borophosphosilicate glass with three B and two P to 14 Si (modelled as Si28B6P4O75), reaction B-O + H2S → B-SH + H-O of one molecule with one B-O bond, at one 1.36 Å bond picked for a low product, with the attacked B bonded to 3 O, and the leaving O to 1 B and 1 Si at an angle of 149° to the bond, with the molecule beside it, before it reacts | r2SCAN+rVV10 (remark: the glass is a bond-switching model) | B–O distance (attacked atom to leaving atom): 1.36 Å | separation between the B under attack and the incoming molecule's S: 5.06 Å | distance between the S of the molecule and the transferred H: 1.34 Å | internuclear distance r from the migrating H to the leaving-group O: 5.94 Å
fluorine in-diffusion at Mo(111), 1.9 F atoms/nm², from its most stable site on the surface to that up to 2.15 Å deep | BEEF-vdW on rescaled rev-vdW-DF2 geometries (remark: not checked against measurements) | overall energy barrier without zero-point correction: 5.82 eV
aluminum nitride, complex formed by a N vacancy and a Zr substitutional on Al, charge 0, spin 1, about Cs symmetry, nucleus: Al with 3 N at 1.89 to 1.92 Å, 2.84 Å from the atom with the most spin | PBEsol on HSE06 geometries | ²⁷Al C_Q: 6.78 MHz | Voronoi spin population of the atom: 0.199 electrons
gallium(III) nitride, complex formed by an O substitutional on N and a Mn substitutional on Ga, charge +1, spin 2, about Cs symmetry, nucleus: Ga with 4 N at 1.94 to 1.97 Å, 3.18 Å from the atom with the most spin, mean of 2 alike | DD-PBE0 on HSE06 geometries (remark: the isotropic part lacks core polarization) | A_iso(⁶⁹Ga): 17.1 MHz | Ga-69 dipolar hyperfine constant A_dip (A∥ = A_iso + 2A_dip): 1.26 MHz
beta-Ga2O3 (space group C2/m), C on O's site next to Mg on Ga's site, charge 0, spin 1/2, on the O site with 3 Ga at a mean 1.91 Å and the Ga site with 6 O at a mean 2.00 Å, about C1 symmetry, nucleus: O with 1 C at 1.42 Å and 2 Ga at 1.91 to 2.17 Å, 1.42 Å from the atom with the most spin | DD-PBE0 on HSE06 geometries | isotropic ¹⁷O hyperfine constant A_iso: -17.0 MHz | anisotropic part b of the ¹⁷O hyperfine interaction (A∥ = a_iso + 2b): -22.7 MHz | e²qQ/h for ¹⁷O: -7.52 MHz | Voronoi spin population of the atom: 0.124 electrons
amorphous ternary oxide containing indium and gallium in a mole ratio of 1 to 2, O atom (bonded to 2 In and 1 Ga; to 3 In and 1 Ga without the defect; 2.24 Å from the defect) at an O vacancy (charge +2; the missing O was bonded to 2 In and 1 Ga; nearest metals Ga at 2.2 Å, In at 2.5 Å, Ga at 2.5 Å, In at 2.9 Å and In at 3.5 Å) | HSE06 on r2SCAN geometries (remark: such values missed their lab check; a learned potential made the glass) | nuclear quadrupole coupling constant C_Q of ¹⁷O: 4.89 MHz
amorphous Ga-Zn oxide (Ga:Zn = 2:1), Zn atom (bonded to 4 O; to 5 O without the defect; 2.45 Å from the defect) at an O vacancy with one H 2.5 Å away (charge -1; as H on metal; the missing O was bonded to 2 Ga and 2 Zn; the metals nearest to the vacant site are Zn at 1.6 Å, Ga at 2.1 Å, Ga at 2.2 Å, Zn at 2.4 Å and Ga at 3.6 Å) | HSE06 on r2SCAN geometries (remark: such values missed their lab check; a learned potential made the glass; metals trap two of the electrons) | ⁶⁷Zn quadrupolar coupling constant C_Q: -25.5 MHz
amorphous Ga-Zn oxide (Ga:Zn = 1:1), Ga atom (bonded to 4 O; 3.44 Å from the defect) at interstitial H (charge -1; as a hydroxyl; nearest metals Ga at 2.5 Å, Ga at 2.6 Å, Zn at 2.6 Å, Zn at 2.9 Å and Zn at 3.4 Å) | LAK on r2SCAN geometries (remark: such values missed their lab check; a learned potential made the glass; metals trap two of the electrons; includes a lasting rearrangement of the glass) | C_Q(⁷¹Ga): 20.2 MHz
non-crystalline SiO₂ with 1 mol of OH per 6 mol of Si (simulation cell Si₃₆O₇₅H₆), one Cl2 molecule, at one cell's bottleneck, centred 2.2 Å from the nearest atom of the undisturbed glass, closest contact Cl to H 2.75 Å | r2SCAN+rVV10 (remark: the glass is a bond-switching model) | hopping distance for the barrier crossing: 2.5 Å | largest net host-atom displacement for the hop across the barrier: 1.1 Å | diffusion barrier of that individual hop from its less stable site, with coarser settings: 0.50 eV | single-hop migration barrier from the deeper site (coarser settings): 0.62 eV
near-interfacial V_O defect with one N atom added, a-HfO₂ on a-In₃GaZn₂O₈, 2.9 Å into the amorphous In3GaZn2O8 from interface 1 | TASK (remark: one site in one model; shallow levels aren't counted; the passivant doesn't stay bonded at the defect; includes a wider rearrangement of the stack; a more oxidized form may be more stable; its depth differs with its charge) | energetically favored charge state with the Fermi level at the top of the valence band of amorphous In₃GaZn₂O₈: 5 e
Sr/W co-substituted Pca2₁ HfO₂ (Sr on 3.12% of cation sites, W on 3.12% of cation sites), stress-free, one quasi-random Hf30SrWO64 cell, single domain, axis 1 the long one and 3 along the polarization as counted from fluorite | r2SCAN+rVV10 (remark: not checked against measurements) | piezo coefficient d33: -2.2 pm/V | piezo coefficient d31: -4.3 pm/V | piezo coefficient d32: -1.6 pm/V | piezo coefficient d15: -3.0 pm/V | piezo coefficient d24: 7.1 pm/V | thin-film piezoelectric coefficient d33,f along c, substrate-clamped: -3.97 pm/V
lone Co adatom on the Sb-alloyed Ta(110) surface, with Sb in 25% of top-layer sites | transition-state theory on PBEsol with r2SCAN+rVV10's prefactor (remark: not checked against measurements; the adatom is metastable, as it's lower once it enters or rearranges the surface; the adatom is partly embedded, or the surface buckles under it; functionals disagree on its spin; the added element's arrangement is assumed; the prefactor is assumed, and may be tenfold off) | site-exchange rate per path with a top-layer atom, 25 °C: 3.3e+08 s⁻¹ | site-exchange rate per path with a top-layer atom, 100 °C: 2.2e+09 s⁻¹ | site-exchange rate per path with a top-layer atom, 250 °C: 2e+10 s⁻¹ | site-exchange rate per path with a top-layer atom, 400 °C: 6.7e+10 s⁻¹
the reaction Al(CH3)3* + WBr5* → Al(CH3)3Br* + WBr4* on W(110) | harmonic transition-state theory on rev-vdW-DF2 (remark: this method missed its lab check on barriers; a bond is so stretched that an adsorbate may be little more than its pieces; only an estimate, as no saddle converged) | log10 k_b (s⁻¹ per site, unit coverages) at 300 °C: 2.2
Al₇ScN₈ (space group Cm), vanadium substitutional on Sc, an ordered alloy | r2SCAN meta-GGA | unpaired electron count at charge +2: 0.0 | unpaired electron count at charge +1: 1 | unpaired electron count at charge 0: 2 | unpaired electron count at charge -1: 3 | local magnetic moment on the V atom in charge state +1, within its PAW sphere: 0.95 μB | local magnetic moment on the V atom in charge state 0, within its PAW sphere: 1.79 μB
quartz (silicon dioxide) (space group P3₂21), complex formed by a Zr substitutional on Si and a Ga substitutional on Si, net spin 2 μB at charge +1 and 1 μB at charge 0, in a metastable form at charge 0 | DD-r2SCAN (remark: it has rearranged away from the named sites; the same atoms are lower as another defect; such values missed their lab check) | reorganisation energy λ for q = +1, starting at the q = 0 equilibrium geometry: 1.96 eV | reorganisation energy λ for q = 0, starting at the q = +1 equilibrium geometry: 2.74 eV
gaseous Co(NH2), name: amidocobalt | binary-encounter-Bethe (BEB) theory on G0W0 levels//ωB97X-D3(BJ) (remark: not checked against measurements; spin-contaminated) | electron-impact ionization rate constant (Maxwellian EEDF, T_e = 2 eV): 5.5e-16 m³/s | electron-impact ionization rate constant (Maxwellian EEDF, T_e = 3 eV): 3.1e-15 m³/s | electron-impact ionization rate constant (Maxwellian EEDF, T_e = 5 eV): 1.5e-14 m³/s | electron-impact ionization rate constant (Maxwellian EEDF, T_e = 10 eV): 6.1e-14 m³/s
substrate-free HfO₂ film 6 cation layers thick, cut parallel to the (101) plane of the tetragonal P42/nmc crystal, indexed on a 3.6 × 3.6 × 5.2 Å cell, 1×2 cell, bare, doped with 2 Al for Hf and 1 O vacancy per 89 Å² cell, dopants in the middle layers | r2SCAN+rVV10 (remark: not checked against measurements; the doped film is only metastable) | average change in bond vectors upon doping, cation layer 1 counted inward from the surface, mean over both sides: 0.10 Å | average change in bond vectors upon doping, cation layer 2 counted inward from the surface, mean over both sides: 0.15 Å | average change in bond vectors upon doping, cation layer 3 counted inward from the surface, mean over both sides: 0.23 Å
interstitial H near the Al₂SiO₅/GaN(0001) interface, 1.8 Å into the amorphous Al2SiO5 from interface 1, the Ga face, (0001), of GaN against Al2SiO5, bonded to 1 O at charge +1, bonded to 1 Si at charge -1 | HSE06 hybrid DFT (remark: one site in one model; one charge is only metastable; the H stays a proton, with its electrons on the stack's own atoms; its depth differs with its charge; this method missed its lab check) | Fermi level position above the GaN VBM where the stable charge state changes between +1 and 0: 4.60 eV | distance below the GaN CBM of the Fermi level at which charge states +1 and 0 have equal formation energy: -1.39 eV | +1/0 trap level above the valence band edge of amorphous Al₂SiO₅: 5.41 eV | (+1/0) charge transition level below the CBM of amorphous Al₂SiO₅: 0.31 eV
silicon (111) terminated atop every surface silicon atom by hydrogen, with 5.2 hydrogen per nm² exchanged for fluorine, one impact of a neutral 50 eV Ar atom, incident along the normal, aimed at a point 0.1 Å from the highest Si atom, on a line that passes 0.10 Å from H 1.5 Å above the top and 0.10 Å from Si at the top, slab at 0 K, depths below the host's highest atom, negative above it | r2SCAN molecular dynamics (remark: one trajectory, not a mean) | depth coordinate of the projectile at time 23.8 fs: -1.22 Å | depth coordinate of the projectile at time 31.4 fs: -0.61 Å | depth coordinate of the projectile at time 107 fs: 1.12 Å | depth coordinate of the projectile at time 224 fs: 0.54 Å | depth coordinate of the projectile at time 290 fs: -1.24 Å | depth coordinate of the projectile at time 345.5 fs: -3.08 Å
Ge(111) covered by 1 ML Br (one per top Ge atom), etch step (*Ge)2GeBr2 + HF(g) → (*Ge)GeBr2F + *GeH (HF breaking the Ge-Ge back bond; once the site has reacted with 1 Br2), 1.25 nm² cell | rev-vdW-DF2//r2SCAN+rVV10 (remark: r2SCAN+rVV10 missed its lab check on barriers; a barrierless path may exist; a higher saddle may lie on the way; an adsorbed atom starts beneath the surface; includes the strain of a crowded layer; its electronic state is in doubt; other bonds change too; the path was followed in a higher electronic state; the saddle covers only a later part of the step; the saddle covers only part of the step) | reverse activation energy: 0.49 eV
baddeleyite-type hafnia, complex formed by an O vacancy and a Ca substitutional on Hf, charge -1, spin 1/2, on the O site with 3 Hf at a mean 2.08 Å, about C1 symmetry, nucleus: Hf with 6 O at 2.03 to 2.22 Å, with the most spin | HSE06 hybrid DFT (remark: hardly checked against measurements for such a metal; the orbital term is left out, and may be large; the isotropic part lacks core polarization) | ¹⁷⁷Hf HFC principal value A_ii (lowest in magnitude): 189 MHz | ¹⁷⁷Hf A-tensor eigenvalue of intermediate magnitude: 195 MHz | largest-magnitude principal value of the ¹⁷⁷Hf hyperfine tensor: 237 MHz
threefold-coordinated Si with back bonds to one Ge, one O and one Si near the interface of HfO₂/SiO₂ on Si-strained Si₀.₇₅Ge₀.₂₅(001), 0.6 Å into the Si0.75Ge0.25 from interface 1, the upper (001) face of Si0.75Ge0.25 against SiO2, total charge 0, reaction: Si-H + H2S → Si-SH + H2 | HSE06 + transition-state theory with a kT/h prefactor (remark: one path at one site in one model; an end point may not be fully relaxed; the products have a lower arrangement; not checked against measurements) | common logarithm of the zero-point-corrected back-reaction rate in s⁻¹ at 125 °C: -16.9 | common logarithm of the zero-point-corrected back-reaction rate in s⁻¹ at 400 °C: -4.5
Tl-doped Si₃Ge (P-4m2, 1.5×10²¹ cm⁻³, 12.5% of Ge sites substituted), ordered alloy, periodic array of neutral dopants, at the undoped r2SCAN lattice, no spin-orbit coupling | LAK on r2SCAN geometries (remark: not checked against measurements; the band is ill-defined at some k-points) | VBM position above E_F: 0.393 eV | CBM position above E_F: 0.998 eV
dissociation of adsorbed AlHBr₂ into AlBr₂* and H* on Al-terminated ZrAl₃(110) (D0₂₃ structure) | r2SCAN+rVV10//rev-vdW-DF2 (remark: the same calculation in rev-vdW-DF2 missed its lab check) | E_a from the adsorbed reactant: 0.38 eV | transition-state energy referenced to the vapour-phase reactant: -2.14 eV
4H-silicon carbide, complex formed by a S substitutional on C and a P substitutional on Si, in its lowest form at each charge | r2SCAN meta-GGA (remark: the pair may not be bound; not checked against measurements) | V_rel (q = +3, E_F = VBM): 8.2 Å3 | charge-state +3 relaxation volume, Fermi level pinned to the conduction band edge: 9.3 Å3 | dE_f/dε_∥ ((001) biaxial strain, tension positive, charge state +3, E_F = E_VBM): -325 meV/% | rate of change of the formation energy with uniaxial-stress tensile strain along [100], q = +3, Fermi energy at the valence band edge, lowest value over orientations: -135 meV/% | upper limit over orientations of the formation energy vs. tensile strain slope, uniaxial stress along [100], charge +3, Fermi energy at the valence band edge: -120 meV/%
CH₃NH₂* → CH₂NH₂* + H* on Al/Ru-terminated RuAl(110) | harmonic transition-state theory on optB88-vdW//rev-vdW-DF2 (remark: the same calculation in rev-vdW-DF2 missed its lab check on barriers) | log10 of the forward rate coefficient in s⁻¹ at 200 °C: 5.4 | log10 of the forward rate coefficient in s⁻¹ at 300 °C: 6.6 | log10 of the forward rate coefficient in s⁻¹ at 400 °C: 7.5 | log10 k_b (s⁻¹ per site, unit coverages) at 300 °C: 5.3 | log10 of the reactive sticking probability at 300 °C: -0.2
h-BN-like bulk AlN (layers kept flat) with 8.33% cation-site Ti and 8.33% anion-site C substitution, stress-free, one quasi-random Al44Ti4C4N44 cell | r2SCAN+rVV10 (remark: not checked against measurements) | lattice parameter a: 3.316 Å | lattice parameter c: 4.169 Å
[WO₂(C₂H₃O₂)(OH)(H₂O)₂] (solvent: water), distorted octahedral, singlet, ligand bound by 1 carboxyl O; ligand, in any protonation state: acetate | ωB97M-V/SMD//B3LYP-D4 with no outer waters | IAO charge on W: 2.05 e | summed intrinsic-atomic-orbital charge over the acetate ligand: -0.49 e | IAO fragment charge of the hydroxido ligand: -0.39 e | average IAO charge per oxo ligand: -0.70 e | mean q_IAO per H₂O ligand: 0.11 e | net atomic charge of the most positive H from IAO population analysis: 0.438 e
reaction Ru(cymene)(chd)* → Ru(cyclo[C(C(CH₃)₂)CHCHC(CH₃)CHCH])(chd)* + H* on Ru(0001) precovered with 5.7 CO per nm², 1.59 nm² cell, chd: 1,3-cyclohexadiene, cymene: p-cymene | RPBE//rev-vdW-DF2 | ΔE_TS relative to the clean surface (gas-phase reference for both): 1.31 eV
cubic SrTiO₃ (Pm-3m) doped with La on 6.25% of the Sr sites (1.0×10²¹ cm⁻³), periodic array of neutral dopants, at the undoped r2SCAN lattice | r2SCAN meta-GGA (remark: not checked against measurements; forms that distort the whole host were lower) | spin-orbit correction to the Fermi energy measured from the conduction band minimum of the undoped host with rigid bands at the same electron density: 0.010 eV
a single W adatom on two layers of pseudomorphic Ru on Rh(111) | RPBE (remark: not checked against measurements; the added element's arrangement is assumed) | E_d (hopping, easiest direction): 0.602 eV
amorphous In-Ga-Zn-O (In:Ga:Zn = 2:1:1), O atom (neighbours Ga at 1.82 Å (which has 5 O), In at 2.15 Å (6 O), In at 2.30 Å (6 O), In at 2.53 Å (6 O)), defect-free, quenched sample 8, 1 eV broadening, energy scale calibrated to ZnO's measured peak | LAK with a full core hole on r2SCAN geometries (remark: not checked against measurements; a learned potential made the glass) | O K-edge σ_abs at peak 1 of 3: 1.14 Mb | O K-edge XANES peak height (absolute cross section, 2nd of 3 peaks): 0.74 Mb | σ_abs at the 3rd of 3 O K-edge peaks: 0.40 Mb